First-principles data

Li3Cu4S4 [#10] was studied in r2SCAN+rVV10, where its magnetization M equals 0.00 μB per atom. Au2GaAl3 [P-4m2] (wavelength: 633, thickness: 10) was studied in DFT-PBEsol, where its CIE 1976 colour parameter b* equals -17, its CIELAB chroma C*ab equals 17, its solar absorption efficiency of a flat surface equals 31 %, its visible light transmittance of a film 10 nm thick equals 34 %, its hyperbolic bandwidth equals 0.00 eV and its 633 nm reflectivity contrast between light polarizations equals 2 points. Within DFT-r2SCAN, Na2SrCdSb2 [#26] is found to have a highest hole effective mass in any crystal direction of 7.34 m_0, a VB1–VB2 splitting at the VBM of 0.04 eV, a minimum CB to CB+1 separation ΔE_min around the CBM of 0.49 eV, a smallest separation ΔE_min to the next band for near-edge hole states of 0.04 eV, a splitting between the spin-up and spin-down conduction band minima of 0.00 eV and an energy separation between the VBM and the opposite-spin valence band edge of 0.00 eV. åkermanite (dicalcium magnesium disilicate) was studied in DFT-r2SCAN, where its magnetization M equals 0.00 μB per atom. Hg3Ta2(SO4)F10 [Fdd2] was studied in DFT-r2SCAN, where its high-frequency dielectric constant equals 3.27. Ba2CuAsS [#194] was studied in DFT-r2SCAN, where its V/N equals 28.2 Å3/atom. Within a symmetry test for piezoelectricity, Cs2SnS3 [#63] is found to have a highest thin-film figure of merit for energy harvesting (e31,f²/ε) of 0.0 GPa, a hydrostatic piezoelectric charge coefficient of 0.0 pC/N, a highest piezoelectric charge constant in shear of 0.0 pC/N and a k²_max (thickness-shear mode) of 0.0 %. Within Boltzmann equation in r2SCAN, SrPdF4 [I4/mcm] is found to have a directionally averaged lattice contribution to the thermal conductivity at room temperature (DFT, r2SCAN) of 5.36 W/(m·K). LiCdIn [Pmma] was studied in DFT-r2SCAN, where its solar absorption efficiency of a flat surface equals 29 %, its LSPR quality factor −ε′/ε″ (λ = 250 nm) equals 2.41, its reflectivity R(λ = 250 nm) equals 76 %, its visible light transmittance of a film 10 nm thick equals 14 % and its 250 nm reflectivity contrast between light polarizations equals 5 points. Within DFT-r2SCAN, Li4FeSb2 [Cm] is found to have a maximum local moment m_max of 3.27 μB, a saturation magnetization of 0.00 T and a ferromagnetic stabilization energy relative to the lowest competing magnetic order of -67 meV per magnetic atom. CaLuNi2As2 [#194] was studied in r2SCAN, for the best-conducting or the mean polarisation, where its energy of the first plasmon for the polarisation of highest conductivity or averaged over polarisations equals 15.92 eV. Ba2ZnTeO6 [#225] was studied in DD-r2SCANH with spin-orbit coupling, where its lowest direct band-to-band transition energy minus band gap in DD-r2SCANH equals 0.00 eV.